Simulation summary

[DFT-r2SCAN] hexagonal CeNi3 (space group No. 194): states at the Fermi level = 0.91 per eV per atom
[DFT-HSE06] tetragonal Bi2BrInO4 (space group No. 123): theoretical band gap = 2.5 eV
[DFT-r2SCAN] copper metaborate CuB2O4: shear modulus = 114 GPa, Young's modulus = 284 GPa, Poisson ratio = 0.25, density = 4.01 g/cm³, hydrostatic bulk modulus = 189 GPa, universal anisotropy index = 0.12; vs experimental value: density 3.859 g/cm³ (298 K)
[r2SCAN+rVV10] monoclinic CsNaNpTe3 (space group No. 11): formation energy = -1.2 eV per atom